Simulation summary

| formula | symmetry | functional | result |
|---|---|---|---|
| CuIn3As2Se2 | P-4m2 | r2SCAN+rVV10 | density 5.68 g/cm³; energy above competing phases 8 meV/atom; cohesive energy 3.39 eV/atom; states at Fermi level 0.00 per eV per atom |
| WSnO4 | Pna2_1, #33 | DFT-r2SCAN | density 7.36 g/cm³; cohesive energy 5.79 eV/atom |